When ZrTiSe4 [P2/m] (-3% uniaxial strain along [010]) is calculated with PBEsol+DMFT, the largest long-lived d-shell local moment in the paramagnetic state is 0.052 μB, the instantaneous d-shell moment (maximum over sites) is 1.461 μB and the quasiparticle mass enhancement is 1.070.
When WMoN [P4/nmm] is calculated with PBEsol+DMFT, the largest long-lived d-shell local moment in the paramagnetic state is 0.028 μB, the instantaneous d-shell moment (maximum over sites) is 1.708 μB and the quasiparticle mass enhancement is 1.043.
When LiRhSe2 [P-3m1] is calculated with PBEsol+DMFT, the largest long-lived d-shell local moment in the paramagnetic state is 0.041 μB and the instantaneous d-shell moment (maximum over sites) is 1.168 μB.
We ran PBEsol+DMFT on Mn2InB2 [Cmmm] and found that its largest long-lived d-shell local moment in the paramagnetic state is 0.574 μB, its instantaneous d-shell moment (maximum over sites) is 1.960 μB and its quasiparticle mass enhancement is 1.664.
We ran PBEsol+DMFT on SrPdMnSiGe [C2] and found that its largest long-lived d-shell local moment in the paramagnetic state is 2.761 μB and its instantaneous d-shell moment (maximum over sites) is 3.126 μB.
We ran PBEsol+DMFT on VSe4 [P4/mcc] and found that its largest long-lived d-shell local moment in the paramagnetic state is 0.336 μB, its instantaneous d-shell moment (maximum over sites) is 1.861 μB and its quasiparticle mass enhancement is 1.375.
When ordered W0.25Mo0.75S2 [P-6m2] is calculated with PBEsol+DMFT, the largest long-lived d-shell local moment in the paramagnetic state is 0.056 μB and the instantaneous d-shell moment (maximum over sites) is 1.726 μB.
When Cs2VOF5 [I4mm] is calculated with PBEsol+DMFT, the largest long-lived d-shell local moment in the paramagnetic state is 0.000 μB and the instantaneous d-shell moment (maximum over sites) is 1.363 μB.
We ran PBEsol+DMFT on TiCuGa2 [C2/m] and found that its largest long-lived d-shell local moment in the paramagnetic state is 0.161 μB, its instantaneous d-shell moment (maximum over sites) is 1.654 μB and its quasiparticle mass enhancement is 1.141.
We ran PBEsol+DMFT on V2BC [Amm2] (at the lattice parameters of Ti2BC) and found that its largest long-lived d-shell local moment in the paramagnetic state is 0.174 μB, its instantaneous d-shell moment (maximum over sites) is 1.823 μB and its quasiparticle mass enhancement is 1.257.
We ran PBEsol+DMFT on MoNb2CN2 [I4/mmm] and found that its largest long-lived d-shell local moment in the paramagnetic state is 0.142 μB, its instantaneous d-shell moment (maximum over sites) is 1.701 μB and its quasiparticle mass enhancement is 1.112.
When YTiGe [P4/nmm] is calculated with PBEsol+DMFT, the largest long-lived d-shell local moment in the paramagnetic state is 0.345 μB, the instantaneous d-shell moment (maximum over sites) is 1.666 μB and the quasiparticle mass enhancement is 1.242.
We ran PBEsol+DMFT on Mn3Pb [P4mm] and found that its largest long-lived d-shell local moment in the paramagnetic state is 2.978 μB and its instantaneous d-shell moment (maximum over sites) is 3.280 μB.
When CaPdNiP2 [I-4m2] is calculated with PBEsol+DMFT, the largest long-lived d-shell local moment in the paramagnetic state is 0.087 μB, the instantaneous d-shell moment (maximum over sites) is 0.972 μB and the quasiparticle mass enhancement is 1.230.
When NiZrF6 [Fm-3m] (ε_biax = +0.75% in the (001) plane) is calculated with PBEsol+DMFT, the largest long-lived d-shell local moment in the paramagnetic state is 1.934 μB and the instantaneous d-shell moment (maximum over sites) is 1.952 μB.
We ran PBEsol+DMFT on Ti4IrAg [P4/mmm] and found that its largest long-lived d-shell local moment in the paramagnetic state is 0.101 μB, its instantaneous d-shell moment (maximum over sites) is 1.678 μB and its quasiparticle mass enhancement is 1.140.